{"compound": "TiN", "space_group": "Fm-3m", "system": "adsorbed atomic F on the (100) surface, unreconstructed, with the step along [010], on the vicinal (501) surface with terraces 10.5 Å wide, one F per 8.4 Å of step", "method": "r²SCAN+rVV10 on rescaled PBEsol geometries", "remark": "this method missed its lab check", "binding energy to the step (from its best terrace site to its best step site, positive if it gathers at steps) [eV]": 0.95, "change in the step energy per length (on moving the F from the terrace to the step) [meV/Å]": -112, "log10 of the ratio of its best step site's occupancy to its best terrace site's (dilute Boltzmann estimate at 25 °C)": 16.1, "log10 of the ratio of its best step site's occupancy to its best terrace site's (dilute Boltzmann estimate at 200 °C)": 10.1, "log10 of the ratio of its best step site's occupancy to its best terrace site's (dilute Boltzmann estimate at 400 °C)": 7.1}
{"compound": "ruthenium monoaluminide", "space_group": "Pm-3m", "system": "adsorbed atomic Cl on the (110) surface, surface: vicinal (5 4 -1) (no reconstruction), step-edge direction: [1-11], terrace width: 10.9 Å, coverage: 1 Cl per 10.3 Å of step", "method": "PBEsol", "remark": "the same calculation in r2SCAN+rVV10 missed its lab check", "binding energy to the step (from its best terrace site to its best step site, positive if it gathers at steps) [eV]": 0.23, "change in the step energy per length (on moving the Cl from the terrace to the step) [meV/Å]": -22, "log10 of the ratio of its best step site's occupancy to its best terrace site's (dilute Boltzmann estimate at 25 °C)": 3.9, "log10 of the ratio of its best step site's occupancy to its best terrace site's (dilute Boltzmann estimate at 200 °C)": 2.4, "log10 of the ratio of its best step site's occupancy to its best terrace site's (dilute Boltzmann estimate at 400 °C)": 1.7}